Calculated properties

- clean TiN(100) surface, surface Ti atom (bonded to 5 N, and to Cl of the adsorbate; 0.1 Å below the adsorbate-free surface's top heavy atom; one of 3 alike) beside the adsorbed product of the step HfCl4 → HfCl3* + Cl*, coverage = 0.86/nm2: r2SCAN ΔSCF on r2SCAN+rVV10 geometries (remark: its lab check passed, but had no case like this; the program warned about the relaxation's electronic state; its calibration, in a metal, may not carry over; the product may have lower forms) titanium 2p3/2 electron binding energy below the Fermi level after calibration against a single experimental peak 454.74 eV
- clean C54-TiSi2(001): RPBE ΔSCF on r2SCAN+rVV10 geometries (remark: its lab check passed, but had no case like this; the thin slab distorts; the surface is metastable, as it has a lower form; its calibration, in a metal, may not carry over) Ti 2p3/2 core-electron binding energy (CEBE) in the bulk interior, with respect to EF and calibrated to a single experimental line 453.39 eV
- TiO2(001) (anatase, hydroxylated, terminal OH at 4.7 nm⁻²), surface Ti atom (bonded to 5 O, and to S of the adsorbate; 1.6 Å below the adsorbate-free surface's top heavy atom) beside intact adsorbed EtSH, coverage = 0.78/nm2: PBEsol ΔSCF on r2SCAN+rVV10 geometries (remark: its lab check passed, but had no case like this; the real surface's full reconstruction is left out; its calibration, in a metal, may not carry over; less sure for a transition metal in a compound) Ti 2p3/2 core ionization energy (relative to the vacuum level of the surface with no adsorbate, calibrated using one experimental peak) 462.87 eV